Computed values

A (001)-oriented surface of cadmium chloride (Pnnm) (9.7 Å thick film) was studied in rSCAN (remark: doubtful: it includes the strain energy of another functional's geometry), where its surface energy γ equals 0.39 J/m².